First-principles data

hexagonal potassium hexafluorogermanate (P63mc, No. 186) / r²SCAN shifted to the HSE06 gap / refractive index at 589 nm (across c) 1.42 / refractive index at 589 nm (along c) 1.41 [observed: K2GeF6 (hexagonal): refractive index = 1.383 (at 589 nm, in the basal plane), refractive index = 1.381 (at 589 nm, along c)]
KIBr4 (I4/mcm, No. 140) / r²SCAN+rVV10 shifted to the HSE06 gap / computed onset above band gap 0.12 eV / onset of direct absorption at 10 per μm 2.80 eV / direct absorption at 589 nm 0.00 per μm / efficiency of an ideal solar cell 0.5 μm thick by direct absorption 9.0 %
C10H6Cd2O10 (C2/c, No. 15) / r²SCAN+rVV10 / energy above hull 136 meV/atom / cohesive energy 5.20 eV/atom / density 3.05 g/cm³
ZnMg2O3 (P-3m1, No. 164) / r²SCAN shifted to the HSE06 gap / refractive index at long wavelengths 1.79 / electronic permittivity 3.22 / refractive index at 589 nm 1.82 / birefringence at long wavelengths 0.004 / birefringence at 589 nm 0.004 / Abbe number 53
Ga2Te2S (Cc, No. 9) / r²SCAN+rVV10 / mean electron mass 0.32 electron masses
CaZn2(AsO4)2·4H2O (Pc, No. 7) / r²SCAN / electrons per atom (filled shells, As 4p) 1.2 / band centre from the valence band top (filled shells, As 4p) -4.31 eV / electrons per atom (filled shells, O 2p) 5.1 / band centre from the valence band top (filled shells, O 2p) -2.49 eV
Bi2PdBa2 (C2/m, No. 12) / HSE06 / computed band gap with spin-orbit coupling 0.00 eV
Zr2Co12Si7 (P-6) / r²SCAN (remark: metallic, and in good metals electrons carry most of the heat) / bulk over shear modulus 2.10 / longitudinal sound speed 6.83 km/s / transverse sound speed 3.69 km/s / mean sound speed 4.12 km/s / Debye temperature 537 K / minimum lattice thermal conductivity 1.5 W/(m K)
Rb2PoBr2Cl4 (I4/m, No. 87) / HSE06 / computed least direct gap 4.00 eV / computed band gap with spin-orbit coupling 2.62 eV / computed least direct gap with spin-orbit coupling 2.98 eV
Sc6Sb2Te3Se (C2/m, No. 12) / r²SCAN / mean Bader charge (Sc) 1.55 e / mean Bader charge (Sb) -1.73 e / mean Bader charge (Te) -1.39 e / mean Bader charge (Se) -1.70 e
NbPdP2 (Pnma) / r²SCAN / mean Bader charge (Nb) 1.43 e / mean Bader charge (Pd) -0.13 e / mean Bader charge (P) -0.65 e
InBrCl4 (C2/c) / r²SCAN+rVV10 / electron mass within layers 5.0 m_e / electron density of states mass 6.7 m_e / effective density of conduction states at 300 K 4.3e+20 per cm³ / distance to the next conduction band 0.01 eV / hole mass 3.4 m_e / hole mass within layers 2.4 m_e
CoCu2LaRa2O7 (Pmmm, No. 47) / r²SCAN+U / distance to the next valence band of its spin 0.00 eV
AlNb5 (Cmmm, No. 65) / r²SCAN / elastic constant (C11) 216 GPa / elastic constant (C12) 143 GPa / elastic constant (C13) 135 GPa / elastic constant (C22) 233 GPa / elastic constant (C23) 134 GPa / elastic constant (C33) 228 GPa
Rb2TeOF4 (Cmcm, No. 63) / r²SCAN / mean Bader basin volume (Rb) 25.7 Å³ / mean Bader basin volume (Te) 18.4 Å³ / mean Bader basin volume (O) 18.2 Å³ / mean Bader basin volume (F) 16.4 Å³
Zn8Au3La3 (C2/m, No. 12) / r²SCAN / energy of formation -0.53 eV per atom